{"formula": "RbZnInO3", "sg": "P21/m", "xc": "r2SCAN meta-GGA", "mean electron effective mass [m_e]": 0.37}
{"formula": "AcBeGeH", "sg": "P3m1", "xc": "r2SCAN meta-GGA", "mean electron effective mass [m_e]": 0.72}
{"formula": "Rb2Pd3PtO6", "sg": "R-3m", "xc": "r2SCAN meta-GGA", "mean electron effective mass [m_e]": 5.10}
{"formula": "neodymium manganite (NdMnO3)", "sg": "Pnma", "xc": "r2SCAN+U", "mean electron effective mass [m_e]": 1.10}
{"formula": "Tl2BaNbCl8 (thallium barium niobium chloride)", "sg": "P2/m", "xc": "r2SCAN+rVV10", "mean electron effective mass [m_e]": 2.40}
{"formula": "rhenium(III) chloride (ReCl3)", "sg": "R-3m", "xc": "r2SCAN+rVV10", "mean electron effective mass [m_e]": 35.00}
{"formula": "Sr5Sn2As6 (strontium tin arsenide)", "sg": "Pbam", "xc": "r2SCAN+rVV10", "mean electron effective mass [m_e]": 0.18}
{"formula": "Ba4TbSbO8", "sg": "Cmmm", "xc": "r2SCAN meta-GGA", "mean electron effective mass [m_e]": 0.57}
{"formula": "magnesium niobate (MgNb2O6)", "sg": "P42/mnm", "xc": "r2SCAN meta-GGA", "mean electron effective mass [m_e]": 1.90}
{"formula": "Ca2MgO2Br2", "sg": "I4/mmm", "xc": "r2SCAN+rVV10", "mean electron effective mass [m_e]": 0.82}
{"formula": "K2Sm2NpSe6 (potassium samarium neptunium selenide)", "sg": "C2/m", "xc": "r2SCAN+rVV10", "mean electron effective mass [m_e]": 4.60}
{"formula": "PaI2Br2", "sg": "Pbam", "xc": "r2SCAN+rVV10", "mean electron effective mass [m_e]": 13.00}